| compound | space group | system | method | remark | γ_surf [J/m^2] |
|---|---|---|---|---|---|
| RbAlPH(11-20) surface | P63mc | 5.9 Å film | WC | doubtful: it includes the strain energy of another functional's geometry | 0.6 |
| Fe4CoPt3(1 0 0) surface | I4/mmm | 5.6 Å film | PBEsol | - | 2.6 |
| LaSeO3F(0 0 1) surface | P21/m | 13.4 Å film | r²SCAN+D3(BJ)-ATM | - | 0.7 |
| Ti4NiZn | P4/mmm | (101) surface, 11.4 Å film | r2SCAN | - | 2.3 |
| YAlN2(1 0 0) surface | Pna21 | 11.9 Å film | mBEEF | doubtful: it includes the strain energy of another functional's geometry | 1.4 |
| AgCu2Al(1 1 0) surface | P4mm | 4.3 Å film | LDA | doubtful: it includes the strain energy of another functional's geometry | 1.4 |
| V5S4(1 0 1) surface | I4/m | 11.8 Å film | r2SCAN | - | 1.6 |
| ordered HgSe0.5Te0.5(1 1 0) surface | I-42d | 4.5 Å film | r2SCAN | - | 0.1 |
| ScInS2 | P63/mmc | (11-20) surface, 7.3 Å film | PET-OMat-S (machine-learned potential) | - | 0.5 |
| ScNbO4(1 1 0) surface | C2/m | 3.7 Å film | PBEsol | - | 0.6 |
| TaRhCuGa(1 1 0) surface | F-43m | 6.5 Å film | SevenNet-l3i5+D3(BJ) (machine-learned potential) | - | 2.0 |
| Heusler TiPd2Al(1 1 0) surface | Fm-3m | 6.6 Å film | SevenNet-l3i5 (machine-learned potential) | - | 1.3 |